First-principles data

| Crystal | Case | Method | Remark | Result |
|---|---|---|---|---|
| amorphous Ga-Zn oxide (Ga:Zn = 1:1) | O atom (of a hydroxyl; neighbours Ga at 1.89 Å (which has 4 O), Zn at 2.01 Å (4 O), Zn at 2.25 Å (4 O); H at 1.011 Å; 1.01 Å from the defect) at interstitial H (charge +1; as a hydroxyl; nearest metals Ga at 2.3 Å, Zn at 2.4 Å, Zn at 2.5 Å, Ga at 2.7 Å and Ga at 2.8 Å) | LAK with a full core hole on r2SCAN geometries | such values missed their lab check; a learned potential made the glass | O K-edge absorption onset shift relative to the same atom without the defect 1.85 eV; O K-edge absorption centroid shift relative to the same atom without the defect 1.08 eV |
| amorphous 3:1:1 indium-gallium-zinc oxide | O atom (of a hydroxyl; neighbours In at 2.23 Å (which has 6 O), In at 2.24 Å (6 O), Zn at 2.34 Å (6 O); H at 0.974 Å; 0.97 Å from the defect) at interstitial H (charge +1; as a hydroxyl; nearest metals In at 2.4 Å, Zn at 2.5 Å, Zn at 2.6 Å, In at 2.6 Å and In at 2.6 Å) | r2SCAN with a full core hole | such values missed their lab check; a learned potential made the glass | O K-edge absorption onset shift relative to the same atom without the defect 1.74 eV; O K-edge absorption centroid shift relative to the same atom without the defect 0.85 eV |
| amorphous 3:1:2 indium-gallium-zinc oxide | O atom (neighbours Zn at 1.98 Å (which has 4 O), Zn at 2.04 Å (4 O), In at 2.18 Å (5 O), In at 2.26 Å (5 O); 2.41 Å from the defect) at an O vacancy (charge +2; the missing O was bonded to 2 In and 1 Zn; nearest metals Zn at 2.2 Å, In at 2.6 Å, In at 2.6 Å, Zn at 2.9 Å and In at 3.1 Å) | r2SCAN with half a core hole | such values missed their lab check; a learned potential made the glass | O K-edge absorption onset shift relative to the same atom without the defect 0.16 eV; O K-edge absorption centroid shift relative to the same atom without the defect -0.12 eV |
| a-In-Zn-O (cation ratio In:Zn = 2:1) | O atom (neighbours In at 2.15 Å (which has 6 O), In at 2.17 Å (5 O), In at 2.28 Å (6 O), In at 2.37 Å (5 O); 2.5 Å from the defect) at an O vacancy (charge +2; the missing O was bonded to 3 In; nearest metals In at 2.3 Å, In at 2.7 Å, In at 2.8 Å, Zn at 2.9 Å and Zn at 3.0 Å) | r2SCAN with a full core hole | such values missed their lab check; a learned potential made the glass; includes a lasting rearrangement of the glass | O K-edge absorption onset shift relative to the same atom without the defect -0.61 eV; O K-edge absorption centroid shift relative to the same atom without the defect -0.38 eV |
| a-Ga-Zn-O (cation ratio Ga:Zn = 2:1) | O atom (of those within 4 Å) whose 1s level changes most at an O vacancy (charge +2) | r2SCAN with half a core hole | such values missed their lab check; a learned potential made the glass; some sites include a lasting rearrangement of the glass | mean change in the O K-edge absorption threshold of each atom on introducing the defect, over the 9 O atoms bonded to 3 Ga 0.29 eV; shift in the O K-edge absorption threshold from that of the same atom with no defect, average of the 3 sites with bonds to 3 gallium and 1 zinc atoms -0.51 eV; shift in the O K-edge absorption threshold from that of the same atom with no defect, average of the 3 sites with bonds to 1 gallium and 3 zinc atoms 0.08 eV; mean O K-edge XAS centroid shift over 34 sites, relative to the same atom in the defect-free structure -0.16 eV; change in centroid energy of an atom's O K-edge absorption on introducing the defect, lowest of 34 sites -0.98 eV; first-moment (centroid) shift ΔE of the O K-edge absorption versus the same atom in the defect-free host, highest of 34 sites 0.53 eV |
| a-In-Zn-O (cation ratio In:Zn = 1:5) | O atom (of a hydroxyl; neighbours Zn at 1.99 Å (which has 4 O), Zn at 2.04 Å (4 O), Zn at 2.07 Å (5 O); H at 0.999 Å; 1.0 Å from the defect) at interstitial H (charge +1; as a hydroxyl; nearest metals Zn at 2.3 Å, Zn at 2.4 Å, Zn at 2.6 Å, Zn at 2.7 Å and Zn at 2.8 Å) | r2SCAN with half a core hole | such values missed their lab check; a learned potential made the glass; includes a lasting rearrangement of the glass | O K-edge absorption onset shift relative to the same atom without the defect 1.61 eV; O K-edge absorption centroid shift relative to the same atom without the defect 1.55 eV |
| a-In-Ga-O (cation ratio In:Ga = 1:1) | O atom (neighbours In at 2.04 Å (which has 5 O), In at 2.07 Å (5 O), In at 2.10 Å (5 O); 2.58 Å from the defect) at an O vacancy (charge +2; the missing O was bonded to 3 In and 1 Ga; nearest metals In at 2.4 Å, In at 2.5 Å, Ga at 2.7 Å, In at 2.7 Å and Ga at 3.2 Å) | LAK with a full core hole on r2SCAN geometries | such values missed their lab check; a learned potential made the glass; the structure isn't a minimum in HSE06 | O K-edge absorption onset shift relative to the same atom without the defect -0.51 eV; O K-edge absorption centroid shift relative to the same atom without the defect -0.17 eV |
| amorphous In-Ga-Zn oxide (In:Ga:Zn = 5:1:6) | O atom (of a hydroxyl; neighbours In at 2.24 Å (which has 6 O), In at 2.25 Å (5 O), Zn at 2.27 Å (5 O); H at 0.970 Å; 0.97 Å from the defect) at interstitial H (charge +1; as a hydroxyl; nearest metals In at 2.6 Å, In at 2.6 Å, Zn at 2.7 Å, Zn at 2.7 Å and In at 3.0 Å) | r2SCAN with a full core hole | such values missed their lab check; a learned potential made the glass | O K-edge absorption onset shift relative to the same atom without the defect 1.97 eV; O K-edge absorption centroid shift relative to the same atom without the defect 0.85 eV |
| amorphous 10:1:1 indium-gallium-zinc oxide | O atom (neighbours Ga at 1.85 Å (which has 4 O), Zn at 2.07 Å (5 O), In at 2.12 Å (4 O); 3.01 Å from the defect) at an O vacancy (charge 0; the missing O was bonded to 3 In and 1 Ga; nearest metals Ga at 1.7 Å, In at 1.9 Å, In at 2.4 Å, In at 2.9 Å and In at 3.5 Å) | r2SCAN with a full core hole | such values missed their lab check; a learned potential made the glass | O K-edge absorption onset shift relative to the same atom without the defect -0.33 eV; O K-edge absorption centroid shift relative to the same atom without the defect 0.04 eV |
| a-In-Zn-O (cation ratio In:Zn = 1:3) | O atom (neighbours Zn at 1.94 Å (which has 4 O), Zn at 2.00 Å (3 O), Zn at 2.00 Å (4 O), Zn at 2.13 Å (4 O); 2.59 Å from the defect) at an O vacancy (charge 0; the missing O was bonded to 4 Zn; nearest metals Zn at 1.6 Å, Zn at 1.8 Å, Zn at 1.9 Å, Zn at 2.1 Å and Zn at 3.5 Å) | LAK with a full core hole on r2SCAN geometries | such values missed their lab check; a learned potential made the glass | O K-edge absorption onset shift relative to the same atom without the defect 0.14 eV; O K-edge absorption centroid shift relative to the same atom without the defect 0.09 eV |
| low-density amorphous InGaZnO4 (4.75 g/cm³) | O atom (neighbours Ga at 1.88 Å (which has 4 O), Ga at 1.91 Å (4 O), In at 2.29 Å (5 O); 2.28 Å from the defect) at an O vacancy (charge +2; the missing O was bonded to 2 In and 1 Ga; nearest metals In at 1.9 Å, In at 2.5 Å, Ga at 2.7 Å, Ga at 3.4 Å and In at 3.8 Å) | r2SCAN with a full core hole | such values missed their lab check; a learned potential made the glass | O K-edge absorption onset shift relative to the same atom without the defect -0.64 eV; O K-edge absorption centroid shift relative to the same atom without the defect -0.35 eV |
| amorphous In-Ga-Zn oxide (In:Ga:Zn = 2:3:1) | O atom (of a hydroxyl; neighbours Ga at 1.88 Å (which has 5 O), In at 2.21 Å (6 O); H at 0.971 Å; 0.97 Å from the defect) at interstitial H (charge +1; as a hydroxyl; nearest metals Ga at 2.4 Å, In at 2.4 Å, Zn at 2.5 Å, Ga at 2.6 Å and Ga at 2.9 Å) | r2SCAN with a full core hole | such values missed their lab check; a learned potential made the glass | O K-edge absorption onset shift relative to the same atom without the defect 2.00 eV; O K-edge absorption centroid shift relative to the same atom without the defect 0.66 eV |